{"compound": "AlN(10-10), with one OH on each top Al and one H on each top N", "system": "C atom (in C2H6In; bonded to 3 H and In; one of 2 alike) of the adsorbed product of the step O-H* + InMe3 → O-InMe2* + CH4, coverage 1.08 per nm²", "method": "HSE06 ΔSCF on r2SCAN+rVV10 geometries", "remark": "its lab check passed, but had no case like this; the surface is metastable, as it has a lower form; the product may have lower forms", "core-level C 1s binding energy (from the vacuum level of the adsorbate-free surface, calibrated to one measured line) [eV]": 288.61}
{"compound": "o-HfO2", "space_group": "Pca21", "system": "(H_i + Y_Hf) complex, charge +1, spin 1/2, about C1 symmetry, nucleus: O with 3 Hf at 2.08 to 2.18 Å and 1 Y at 3.06 Å, 2.72 Å from the atom with the most spin", "method": "HSE06 hybrid DFT", "remark": "the electron may be partly the host's own", "principal ¹⁷O hyperfine value (smallest in size) [MHz]": 0.41, "principal ¹⁷O hyperfine value (middle in size) [MHz]": 0.70, "principal ¹⁷O hyperfine value (largest in size) [MHz]": -24.5, "core-polarization part of the isotropic ¹⁷O hyperfine coupling [MHz]": 7.00}
{"compound": "Ruddlesden-Popper Sr4Ti3O10 with 1 La for Sr and 1 Na for Sr in 2 formula units", "system": "lowest arrangement found, stress-free, space group P1, the ideal Ruddlesden-Popper cell's axes a ≤ b", "method": "DFT (PBEsol)", "remark": "the same calculation in r2SCAN+rVV10 missed its lab check; the Ruddlesden-Popper cell can't hold tilts that may lower it; the cell is polar, so this may be a frozen ferroelectric's response", "soft-mode frequency along a [cm-1]": 96, "soft-mode frequency along b [cm-1]": 112, "soft-mode frequency along c [cm-1]": 339, "soft-mode share of the ionic permittivity along a": 0.22, "soft-mode share of the ionic permittivity along b": 0.27, "soft-mode share of the ionic permittivity along c": 0.41}
{"compound": "the reaction AlH3(N(CH3)3)* → AlH2(N(CH3)3)* + H* on Al-terminated Al3Ta(110) precovered with 3.6 N(CH3)2 per nm²", "system": "1.4 nm² cell", "method": "rev-vdW-DF2", "remark": "this method missed its lab check on clean surfaces' barriers; an adsorbed state may be short-lived; the layer rearranges into a higher form than its reference, and a lower one may exist; only an estimate, as no saddle converged; the top lies below the separated reactants or products", "activation barrier from the adsorbed reactant [eV]": -0.09}
{"compound": "near-interface Si vacancy in Si2N2O/Si(001)", "system": "depth 0.9 Å in Si (interface 1), 2 N + 2 Si coordination", "method": "r2SCAN meta-GGA", "remark": "one site in one model; a nearby site is lower; a lower state of another sort isn't counted; includes a wider rearrangement of the stack; the carrier is trapped on other atoms nearby; its rebonding leaves an atom further out short of a bond; the same calculation in HSE06 missed its lab check", "effective correlation energy U (charge +1) [eV]": 0.34, "effective correlation energy U (charge 0) [eV]": 0.47, "effective correlation energy U (charge -1) [eV]": 0.25}
{"compound": "clean (110)-oriented AlSb surface", "system": "reaction GaCl3(g) → GaCl2* + Cl* (dissociative adsorption; GaCl2 goes to the Sb atom and Cl to the Al atom) at two bonded surface atoms (bare Al and bare Sb), 1.61 nm² surface cell", "method": "RPBE//r2SCAN+rVV10", "remark": "r2SCAN+rVV10 missed its lab check on barriers; the saddle may be that of another motion", "activation barrier (from the adsorbed state) [eV]": 0.31, "transition-state energy (relative to the separated reactants) [eV]": -1.07}
{"compound": "amorphous indium-gallium oxide (1:2 In:Ga)", "system": "Ga atom (bonded to 5 O at 1.88 to 2.00 Å), melt-quench model no. 4, without defects", "method": "LAK on r2SCAN geometries", "remark": "such values missed their lab check; a learned potential made the glass; the sign means little, as η is near 1", "quadrupole coupling C_Q of ⁷¹Ga [MHz]": -10.6}
{"compound": "Be", "space_group": "P63/mmc", "system": "sheared along [2-1-10] on (0001), cell otherwise free to relax", "method": "DFT (PBEsol)", "remark": "not checked against measurements", "engineering shear strain at the peak stress [%]": 17.5}
{"compound": "amorphous In-Zn oxide (In:Zn = 2:1)", "system": "Zn atom (bonded to 4 O and 1 H; to 5 O without the defect; 2.14 Å from the defect) at an O vacancy holding one H (charge +1; as H on metal; the missing O was bonded to 2 In and 2 Zn; nearest metals Zn at 2.2 Å, Zn at 2.3 Å, In at 2.3 Å, In at 2.6 Å and In at 3.0 Å)", "method": "r2SCAN meta-GGA", "remark": "not checked against measurements; a learned potential made the glass; without the cell's charged background, about 0.2 eV higher per unit of positive charge; with the core hole its sign may differ", "initial-state Zn 1s binding-energy shift (relative to its element's mean in the defect-free film) [eV]": 0.29, "initial-state Zn 1s binding-energy shift (relative to the same atom without the defect) [eV]": 0.48}
{"compound": "α-Al2O3", "system": "Ta_i, spin-polarized, total moment 2 μB at charge state -1 and 1 μB at charge state -2, not the lowest-energy structure but a metastable one at charge state -2", "method": "HISS", "remark": "one charge is never the lowest (negative U); the spin is unsure; this method missed its lab check", "transition level above valence band (-1/-2) [eV]": 7.84, "transition level below conduction band (-1/-2) [eV]": 1.60}
{"compound": "structural model 3 of the Si(001)/SiO2 interface", "system": "Si dangling bond (backed by three Si, a centre of the Pb family) near the interface, 0.9 Å into the Si from interface 1, total charge 0, reaction: Si-H + HF → Si-F + H2", "method": "HISS + transition-state theory with a kT/h prefactor", "remark": "one path at one site in one model; the products have a lower arrangement; not checked against measurements", "log10 of the zero-point-corrected reverse rate per second (at 125 °C)": -13.6, "log10 of the zero-point-corrected reverse rate per second (at 400 °C)": -2.5}
{"compound": "polar o-phase ZrO2 (Pca21, No. 29) with Se at an anion-site fraction of 3.12%", "system": "0 GPa, relaxed Zr32O62Se2 supercell, single domain, 1-axis on the long axis, 3-axis on the polarization vector as defined from cubic fluorite", "method": "DFT-LDA", "remark": "not checked against measurements", "piezoelectric constant e33 [C/m²]": -2.20, "piezoelectric constant e31 [C/m²]": -0.85, "piezoelectric constant e32 [C/m²]": -2.42, "piezoelectric constant e15 [C/m²]": -0.19, "piezoelectric constant e24 [C/m²]": 0.61}